Calculated properties

## monoclinic ZrO2 (P21/c), As on Zr's site, net spin 0 μB at charge +1 and 1 μB at charge 0
r2SCAN meta-GGA results
remark: one charge is never the lowest (negative U); the carrier changes its orbital on the way; from an extrapolated curve; such barriers missed their lab check, and real ones can be far lower
classical capture barrier from the configuration-coordinate curves (electron capture at charge +1): 0.01 eV

## baddeleyite-type hafnium(IV) oxide, (Nb_Hf + Hᵢ) complex, overall spin moment 1 μB when the defect charge is -1, 2 μB when it is -2, metastable arrangement when it is -1
HISS results
remark: the pair isn't bound at some charges; such barriers missed their lab check, and real ones can be far lower
classical capture barrier from the configuration-coordinate curves (electron capture at charge -1): 0.02 eV
Marcus capture barrier (electron capture at charge -1): 0.02 eV